Simulation summary

Task: estimate the optB86b-vdW result for P2SeS2 [Cm] (remark: doubtful: it includes the strain energy of another functional's geometry).
Answer: ΔEf -0.09 eV atom⁻¹

Q: What does DFT (PBEsol) give for the P(Si) defect (site 5 of 5) in CSi₅ [#187] (sublattice concentration 1/30)?
A: The N(E) within ~0.4 eV of EF is 0.185 states/eV per atom.

Experimentally, CoLiO2 (R-3m) has a work function of 4.36 eV (p-type).
Q: What does DFT-LDA give for the layered CoLiO₂ (112̄0) surface [#166] (5.7 Å thick film)?
A: The vacuum work function is 4.25 eV.

Q: What does rev-vdW-DF2 give for a sheet of TaSnS2Se2 [Pm] (1 layer)?
A: The ΔEf is -0.60 eV atom⁻¹.

Task: estimate the PET-MAD-S 1.6 (machine-learned potential) result for the NaTl-type ZnLi (111) surface [#227] (14.2 Å thick film).
Answer: surface formation energy 0.66 J/m2

Task: estimate the DFT (PBE) result for the VS (100) surface [#62] (5.8 Å thick film).
Answer: surface formation energy 0.92 J/m2

Q: What does DFT (PBE) give for the RuAl₂ (110) surface [#225] (12.2 Å thick film)?
A: The vacuum work function is 4.40 eV.

Task: estimate the DFT (PBEsol) result for the neutral Se(Pb) defect (next to 6 Se) in CdPb₃Se₂Te₂ [#166] (pure-element reservoirs, 32-atom supercell).
Answer: formation energy E_f 2.08 eV

Task: estimate the DFT (PBEsol) result for the LaSi₂NbO₈ (100) surface [#119] (6.9 Å thick film).
Answer: ionization potential (IP) 7.21 eV

Q: What does DFT (PBE) give for CuBa₂O₂Te [#123]?
A: The cell parameter a is 4.149 Å and the cell parameter along the c axis is 7.991 Å.

Q: What does DFT-LDA give for the neutral Hᵢ defect in NiPO₃ [#12] (30-atom supercell) (remark: not the ground state)?
A: The total spin magnetic moment of the cell is 11 Bohr magnetons and the maximum local spin moment is 1.470 Bohr magnetons.

Task: estimate the DFT (PBEsol) result for Sn₂Pb₃Se₂Te₃ [#5].
Answer: cell parameter a 7.659 Å, b lattice parameter 22.11 Å, cell parameter along the c axis 4.406 Å, calculated density 7.617 g/cc, average distance from each atom to its closest neighbor 3.065 Å and average distance from Se to its 6 nearest neighbors 3.068 Å

Q: What does DFT (PBE) give for Cd₆SSe₂Te₃ [#8]?
A: The effective mass of electrons is 0.05 m_e.

Q: What does r2SCAN+D3(BJ)-ATM give for the GaIn₄Sb₅ (100) surface [#119] (4.6 Å thick film) (remark: doubtful: it includes the strain energy of another functional's geometry)?
A: The surface formation energy is 0.47 J/m2.

Q: What does rSCAN give for zinc-blende GaP [F-43m]?
A: The frequency of the highest optical mode at Γ in the computed cell is 375.5 1/cm.

Task: estimate the DFT (PBE) result for CoTe₂ [#58].
Answer: N(E) within ~0.2 eV of EF 0.913 states/eV per atom